First-principles data

BiRhO₃ (space group Pnma), (010) face, outermost layer half a plane of BiO, subsurface O, from the bulk band edges by DFT-r2SCAN -> electron affinity 3.81 eV
La₃MoO₇ (space group Cmcm), (110) face, outermost layer half a plane of O, subsurface 2 O and La, from the bulk band edges by DFT-HSE06 -> electron affinity 3.17 eV
BaCa₂MgSi₂O₈ (space group P-3), (0001) face, outermost layer half a plane of BaO₂, subsurface Si, from the bulk band edges by DFT-HSE06 -> electron affinity -0.06 eV
calcium tungstate (space group I4₁/amd), (101) face, outermost layer Ca, subsurface 2 O, from the bulk band edges by DFT-r2SCAN -> electron affinity 1.77 eV
Cs₂LiCo(CN)₆ (space group Fm-3m), (110) face, outermost layer 2 N, subsurface 2 C, from the bulk band edges by DFT-HSE06 -> electron affinity 2.41 eV
CuSb6O8(SO4)2 (space group P-1), (010) surface, ending in 2 O over Sb, from the bulk band edges by DFT-HSE06 -> electron affinity 4.48 eV
CaLaFe2O6 (space group Pmn21), (100) surface, ending in CaLaO2 over 2 O, from the bulk band edges by DFT-r2SCAN -> electron affinity 2.77 eV
aluminum nitride (space group P4₂/mnm), (110) face, outermost layer half a plane of Al₂N₂, subsurface AlN, from the bulk band edges by DFT-r2SCAN -> electron affinity 1.66 eV [observed: AlN (phase not stated): electron affinity 1.9 eV (clean surface, approximate)]
GdScS3 (space group Pnma), (001) surface, ending in 2 S over S, from the bulk band edges by DFT-r2SCAN -> electron affinity 3.86 eV
C₉H₇NaO₇ (space group P-1), (111) face, outermost layer H, subsurface H (out of HO), NaC₂, O (out of HO) and O, from the bulk band edges by r²SCAN+rVV10 -> electron affinity 2.73 eV
PdHfF₆ (space group R-3), (0001) face, outermost layer half a plane of Pd, subsurface 3 F, from the bulk band edges by DFT-r2SCAN -> electron affinity 5.70 eV
Ag2HgSnSe2S2 (space group C2), (100) surface, ending in Ag over Se, from the bulk band edges by DFT-HSE06 -> electron affinity 4.84 eV